Computed values

Calculations on an isolated Mo adatom on Ru(0001) with 25% Ti in the top layer with transition-state theory on PBEsol with r²SCAN+rVV10's prefactor (remark: not checked against measurements; the added element's arrangement is assumed) yield a rate constant k$_{hop}$(25 °C) per path, easiest direction of 9.6e-15 s⁻¹, a rate constant k$_{hop}$(100 °C) per path, easiest direction of 2.1e-09 s⁻¹, a rate constant k$_{hop}$(250 °C) per path, easiest direction of 0.0027 s⁻¹ and a rate constant k$_{hop}$(400 °C) per path, easiest direction of 6.4 s⁻¹.
With transition-state theory on RPBE, we obtain for one Mo adatom on the Co(0001) surface biaxially compressed by 3% (remark: not checked against measurements) a rate constant k$_{hop}$(25 °C) per path, easiest direction of 9e+07 s⁻¹, a rate constant k$_{hop}$(100 °C) per path, easiest direction of 7.3e+08 s⁻¹, a rate constant k$_{hop}$(250 °C) per path, easiest direction of 8e+09 s⁻¹ and a rate constant k$_{hop}$(400 °C) per path, easiest direction of 3e+10 s⁻¹.
With transition-state theory on RPBE with r²SCAN+rVV10's prefactor, we obtain for an isolated Ru adatom on Cu(100) with 25% Ir in the top layer (remark: not checked against measurements; the adatom is metastable, as it's lower once it enters or rearranges the surface; the added element's arrangement is assumed) a rate constant k$_{hop}$(25 °C) per path, easiest direction of 1.4e-06 s⁻¹, a rate constant k$_{hop}$(100 °C) per path, easiest direction of 0.0071 s⁻¹, a rate constant k$_{hop}$(250 °C) per path, easiest direction of 120 s⁻¹ and a rate constant k$_{hop}$(400 °C) per path, easiest direction of 27000 s⁻¹.
With transition-state theory on RPBE with r²SCAN+rVV10's prefactor, we obtain for a single W adatom on W(110) with a 3:1 W:Ge mixed surface layer (remark: not checked against measurements; the added element's arrangement is assumed) a rate constant k$_{hop}$(25 °C) per path, easiest direction of 4.6e-05 s⁻¹, a rate constant k$_{hop}$(100 °C) per path, easiest direction of 0.10 s⁻¹, a rate constant k$_{hop}$(250 °C) per path, easiest direction of 690 s⁻¹ and a rate constant k$_{hop}$(400 °C) per path, easiest direction of 92000 s⁻¹.